Co2RuTa (I4/mmm) by HISS => density of states N(E) averaged over approximately EF ± 0.2 eV 0.430 states/eV per atom, average band velocity magnitude at EF 5.408 10⁵ m/s
CdCaPH (P63mc) by HSE06 => lattice constant a 4.243 Å, c-axis length 9.810 Å, crystallographic density Dx 4.005 g/cm^3, ⟨dNN⟩ 2.205 Å, shortest nearest-neighbor distance 1.865 Å
Mn3Cr3O8 (C2/m), V_Mn^0 (4-fold site), 28 atoms per supercell by r2SCAN (remark: not the ground state) => average outward displacement of the defect's nearest neighbors 0.089 Å, displacement d_max of the most displaced host atom 0.292 Å
Zn3HgSTe3(11-20) surface (P3m1), 10.6 Å thick film by PBEsol => IP 5.1 eV
InPd2Ti2Sb (Fdd2), V_Ti^0, 24-atom supercell, referenced to the pure elements by r2SCAN+D3(BJ)-ATM (remark: doubtful: it includes the strain energy of another functional's geometry) => E_f 3.0 eV
HfSbTe4 (C2/m), sheet, 1 ML by vdW-DF3-opt2 => density of states N(E) averaged over approximately EF ± 0.2 eV 0.420 states/eV per atom
Mg2La3Ag (P4/mmm), (101) surface, 11.0 Å film by r2SCAN+SOC => density of states N(E) averaged over approximately EF ± 0.2 eV 0.990 states/eV per atom
PtPS (P213) by PBEsol => polycrystalline Poisson's ratio ν (Hill average) 0.363, longitudinal sound speed in the polycrystalline material 4.907 km/s, polycrystalline shear wave velocity 2.274 km/s, Debye temperature ΘD from the average sound velocity 301.4 K
PdCoAs6 (C2/m), Ge_As (site 3 of 4), sublattice concentration 1/24 by HSE06 => density of states N(E) averaged over approximately EF ± 0.4 eV 0.265 states/eV per atom
In3PtMg12 (P4/mmm), Pt_i^0, 32 atoms per supercell by r2SCAN-L => density of states N(E) averaged over approximately EF ± 0.4 eV 0.399 states/eV per atom
PdY2Ge(110) surface (P21/m), 10.0 Å thick film by MGGAC => electron work function 4.3 eV
Pd2ScMg2(11-20) surface (P-3m1), 9.0 Å thick film by PET-OMAD-S (machine-learned potential) => surface energy 1.1 J/m²
Ga3Al3Sb2PAs3 (Cm), (010) surface, 12.3 Å film by HSE06 => surface energy 0.6 J/m²
Mn2ZnGa (P4/mmm), neutral Ga-on-Mn antisite, 32-atom cell by r2SCAN (remark: doubtful) => total spin moment per cell 48.34 μB
GaAl5As3Sb3 (Cm), neutral Sb vacancy (site 3 of 3), 24-atom cell by SCAN+rVV10 (remark: doubtful: the moment doesn't fit the electron count, so bands are partly filled on this k-mesh) => total spin moment per cell 0.778 μB, maximum local spin moment 0.066 μB
BiGa5Sr5 (P-6m2), Bi_Ga^0 (12-fold site), 33-atom supercell, referenced to the pure elements by PET-MAD-S 1.6 (machine-learned potential) => E_f 0.5 eV
TiHf2Se2Te4, Ti_Te^0 (next to 3 Hf) in a sheet, 27-atom supercell, referenced to the pure elements by r2SCAN+SOC (remark: doubtful: it includes the strain energy of another functional's geometry) => E_f 3.7 eV
PdCoSi4 (R-3m), V_Co^0, 24 atoms per supercell by AM05 => density of states N(E) averaged over approximately EF ± 0.4 eV 0.262 states/eV per atom
V2Hf2C3(001) surface (C2/m), 5.0 Å thick film by HISS => electron work function 3.8 eV
Ge11Si (C2), Sn_Si, sublattice concentration 1/4 by HSE06 => substitution energy 0.2 eV
Co2ZnGe (P4/mmm), Ni substituting for Co, 1 in 16 by PBEsol => total spin moment per cell 0.040 μB, maximum local spin moment 0.114 μB
Eu2PBr(11-20) surface (R-3m), 6.3 Å thick film by HSE06 (remark: doubtful: it includes the strain energy of another functional's geometry) => surface energy 0.8 J/m²
Ba4O3 (R-3m), Sr_Ba (3-fold site), sublattice concentration 1/16 by r2SCAN => lattice constant a 3.935 Å, c-axis length 40.61 Å, average distance from the dopant site to its 3 nearest neighbors 2.491 Å, volumetric strain based on volume per atom -1.100 %
ThCr2Si2-type Ru2BaAs2 by r2SCAN+rVV10 => density of states N(E) averaged over approximately EF ± 0.2 eV 0.344 states/eV per atom
PbSnS2 (Pmmn), (010) surface, 5.8 Å film by r2SCAN => IP 4.4 eV
Al2ZnSeTe3 (P1), V_Zn^0, 35 atoms per supercell by r2SCAN+D3(BJ) => maximum local spin moment 0.313 μB
AuTa8(110) surface (I4/mmm), 20.4 Å thick film by rMS-RPBEl => electron work function 4.7 eV
Mo2WNb3(010) surface (Cm), 4.8 Å thick film by PBEsol => density of states N(E) averaged over approximately EF ± 0.2 eV 1.041 states/eV per atom
Zr2C(10-11) surface (R-3m), 11.3 Å thick film by r2SCAN => surface energy 2.3 J/m²
Ti2C (I41/amd), Cu_Ti, sublattice concentration 1/16 by r2SCAN (remark: doubtful: it includes the strain energy of another functional's geometry) => substitution energy 2.9 eV
ZnRbP(11-20) surface (P63/mmc), 8.1 Å thick film by HSE06 => surface energy 0.4 J/m²
NiMnNa2O4 (P2/m) by PBEsol+DMFT => largest persistent d-electron local moment in the paramagnet 2.983 μB, largest instantaneous d-electron local moment 3.147 μB